{"compound": "amorphous InGaZnO4", "system": "reaction Zn-O + CH3OH → Zn-OCH3 + H-O of one molecule with one Zn-O bond, at one 1.97 Å bond picked for a low transition state, with the attacked Zn bonded to 4 O, and the leaving O to 2 Zn and 2 In at angles of 84°, 113° and 166° to the bond, in the product", "method": "r²SCAN+rVV10", "remark": "a learned potential made the glass; other bonds change too", "r(Zn_attacked–O_leaving) [angstrom]": 2.53, "distance between the attacked Zn and the O of the molecule [angstrom]": 2.04, "distance d(O–H) between the molecule's O and the H being transferred [angstrom]": 1.72, "interatomic distance between the departing O and the migrating H [angstrom]": 0.99}
{"compound": "glassy ZnSnO3", "system": "reaction Zn-O + NH3 → Zn-NH2 + H-O of one molecule with one Zn-O bond, at one 2.09 Å bond picked as typical, with the attacked Zn bonded to 4 O, and the leaving O to 2 Sn and 1 Zn at angles of 95° and 140° to the bond, in the product", "method": "r²SCAN+rVV10", "remark": "a learned potential made the glass; other bonds change too", "r(Zn_attacked–O_leaving) [angstrom]": 3.17, "distance between the attacked Zn and the N of the molecule [angstrom]": 1.98, "distance d(N–H) between the molecule's N and the H being transferred [angstrom]": 2.88, "interatomic distance between the departing O and the migrating H [angstrom]": 1.00}